Computed values

- BaMn3(P2O7)2 (space group P21/c): r²SCAN+U average volume of barium atoms by Bader partitioning 24.4 Å^3, average volume of manganese atoms by Bader partitioning 10.3 Å^3, average volume of phosphorus atoms by Bader partitioning 2.8 Å^3, average volume of oxygen atoms by Bader partitioning 15.3 Å^3
- Mg2PtAu (space group P4/mmm): r2SCAN mean Bader charge on magnesium atoms 1.63 e, mean Bader charge on platinum atoms -1.79 e, mean Bader charge on gold atoms -1.46 e